1. CuCoAuSe$_3$ (Pca2$_1$): r²SCAN+rVV10 atomic volume 17.5 Å³ per atom
2. molybdenum(III) oxide (Fddd): r²SCAN+U atomic volume 12.9 Å³ per atom